Computed values

- AuCdSn2 (P-6m2), P-6m2 order with 75% unlike pairs: r2SCAN+D3(BJ) (remark: doubtful: it includes the strain energy of another functional's geometry) energy relative to the P-6m2 order with 50% unlike pairs -26.10 meV/atom